First-principles data

formula	space group	method	remark	enthalpy of mixing ΔH_mix from the Pna21 end members ZnSiN₂ and ZnGeN₂ [meV per atom]
Zn4Si3GeN8	P1	HSE12s	doubtful: it includes the strain energy of another functional's geometry	3.861